Ba4SrTe5 in R-3m, #166, neutral F at an interstitial site (F_i), 30-atom cell
functional: PBEsol+D3(BJ)
calculated maximum gap around the Fermi energy: 1.615 eV
calculated energy gap between occupied and unoccupied states: 0.000 eV

A15 Nb3Rh, substitutional Au impurity at the Rh site (AuRh), 6.25% Au
functional: r²SCAN
cell parameter a: 5.152 Å
average distance from the dopant site to its 12 nearest neighbors: 2.916 Å
ΔV/V (per-atom volumes): 0.240 %

ZrAuZn2 in Fm-3m, (110) surface, 9.0 Å film
functional: r2SCAN+SOC
work function φ: 4.29 eV

Ga2ScY2 in P4/mbm, #127, neutral Sc-site vacancy (VSc), 30-atom cell, from the pure elements
functional: GGA-PBEsol
energy of formation: 2.16 eV

(100) NiYZn3 surface in P21/m, #11, 12.1 Å film
functional: r2SCAN-L
electronic density of states near the Fermi level (within about 0.2 eV): 0.614 states/eV per atom

Mo3Nb2 in P4/mmm, #123
functional: BEEF-vdW
electronic density of states near the Fermi level (within about 0.4 eV): 0.633 states/eV per atom

orthorhombic perovskite KNbO3, substitutional Bi impurity at the Nb site (BiNb), 1 in 6
functional: r²SCAN
energy of substitution: 7.71 eV

Co6PdPt5 in Immm, #71
functional: r²SCAN
mean bond length at the Co site for 12-fold coordination: 2.661 Å

(110) BH3Na surface in P-1, #2, 11.2 Å film
functional: r²SCAN
vertical distance between the film's topmost and bottommost nuclei: 9.860 Å
minimum nearest-neighbour distance: 1.239 Å

C3HfSi2 in P3m1, #156
functional: HSE
calculated maximum gap around the Fermi energy: 1.758 eV
calculated energy gap between occupied and unoccupied states: 1.758 eV

AgCu3, (110)-oriented film, about 8 Å thick ({100} on the underlying cubic axes), with Pt for the outermost Ag
functional: HSE
remark: doubtful
electronic density of states near the Fermi level (within about 0.2 eV): 0.194 states/eV per atom

CdLi2Se4Si in I-42m, #121
functional: HSE
cell parameter a: 5.750 Å
c lattice constant: 11.57 Å
crystal density: 4.081 g/cm^3
average nearest-neighbor distance: 2.392 Å
mean bond length at the Se site for 4-fold coordination: 2.503 Å

CoCrPt2 in P4/mmm, #123, substitutional Ir impurity at the Co site (IrCo), 1 in 8
functional: GGA-PBEsol
remark: doubtful: the cell isn't fully relaxed
electronic density of states near the Fermi level (within about 0.4 eV): 1.059 states/eV per atom
DOS spin polarization near E_F: 71.92 %
total spin moment m_s of the cell: 9.118 μ_B
maximum atom-resolved spin moment: 2.574 μ_B

K2MnSe2 in Ibam, #72, neutral H at an interstitial site (H_i), 30-atom cell
functional: GW (G0W0 from r2SCAN)
remark: not the ground state
calculated maximum gap around the Fermi energy: 2.517 eV
calculated energy gap between occupied and unoccupied states: 2.517 eV

O4WZn in P2/c, #13
functional: MS1
calculated maximum gap around the Fermi energy: 3.192 eV
calculated energy gap between occupied and unoccupied states: 3.192 eV

P2SiZr in Pm, #6, substitutional Sn impurity at the Si site (SnSi), 14.3% Sn
functional: HSE
electronic density of states near the Fermi level (within about 0.4 eV): 0.048 states/eV per atom